Simulation summary

| formula | system | method | remark | Rh 3d5/2 core-level binding energy relative to E$_F$ (calibrated against one experimental peak) [eV] | XPS chemical shift of Rh 3d5/2 from the substrate component [eV] | Rh 3d5/2 XPS shift due to initial-state effects, measured from the substrate's own peak [eV] | Rh 3d5/2 core-level shift from the substrate line (final-state part only) [eV] |
|---|---|---|---|---|---|---|---|
| bare Rh(111) surface | surface Rh atom (bonded to 9 Rh, and to 2 C of the adsorbate; 0.2 Å above the adsorbate-free surface's top heavy atom; one of 2 alike) beside the adsorbed product of the step RuCp2 → Ru(C5H5)* + C5H5*, at a coverage of 1.01/nm² | r2SCAN ΔSCF on r2SCAN+rVV10 geometries | its lab check passed, but had no case like this; the product may have lower forms | 307.21 | -0.01 | -0.25 | 0.24 |